amorphous Al2O3 on 4H-SiC(0001)
functional: r2SCAN with dielectric-dependent hybrid r2SCAN band edges
remark: a learned potential made the glass; this method failed its lab check
hole injection barrier: 3.12 eV
IPE threshold: 4.25 eV